DFT (PBEsol) run on In3AlO6 [P-6m2], N substituting for O (next to 4 In), 1 in 18 finished: energy of substitution = 5.05 eV
hybrid DFT (HSE06) run on AlHf₂N MAX phase, Nᵢ× defect, 32 atoms per supercell finished: D(E) averaged from about 0.4 eV below to about 0.4 eV above EF = 0.287 states/eV per atom